Computed values

DFT (r2SCAN) run on HfNi3Au2 in R3m finished: volume per atom = 14 Å³ per atom
r2SCANh run on YAgO2 in R-3m finished: volume per atom = 16 Å³ per atom
r2SCAN+rVV10 run on PtAu2I2Cl2 in P-1 finished: volume per atom = 28 Å³ per atom
DFT (r2SCAN) run on V3GaN in I4mm finished: volume per atom = 12 Å³ per atom
DFT (r2SCAN) run on MgIrIn2 in P42/mnm finished: volume per atom = 22 Å³ per atom
DFT (r2SCAN) run on Pd8B in P-3m1 finished: volume per atom = 14 Å³ per atom
DFT (r2SCAN) run on Li3Al2H8(BH4) in P1 finished: volume per atom = 12 Å³ per atom
PBE0 run on BeHfO3 in R-3c finished: volume per atom = 10 Å³ per atom
DFT (r2SCAN) run on OsIrZn2 in P63/mmc finished: volume per atom = 14 Å³ per atom
optB86b-vdW run on PHI2 in P-1 finished: volume per atom = 27 Å³ per atom
hybrid DFT (HSE06) run on BaHf(PO4)2 in C2/m finished: volume per atom = 15 Å³ per atom
r2SCAN+rVV10 run on Mg9Bi10 in R3m finished: volume per atom = 30 Å³ per atom